First-principles data

## Mn-for-W substitution in a freestanding 2H-phase WS₂ monolayer
r²SCAN+rVV10 + SOC results
remark: such values missed their lab check
(+/0) donor level above the valence band: 0.26 eV
(+/0) donor level below the conduction band: 1.45 eV
Fermi-level position of the +1/0 charge-state transition, with the vacuum level as zero: -5.46 eV
(0/-) acceptor level above the valence band: 1.28 eV
(0/-) acceptor level below the conduction band: 0.44 eV
Fermi-level position of the 0/-1 charge-state transition, with the vacuum level as zero: -4.45 eV

## 4H-carborundum, carbon–silicon divacancy, cubic-like C and Si lattice sites, q = -1: m_tot = 1 μ_B, q = -2: m_tot = 0 μ_B, metastable geometry used for q = -2
DD-r²SCAN results
(-/2-) double acceptor level above the valence band: 2.54 eV
(-/2-) double acceptor level below the conduction band: 0.97 eV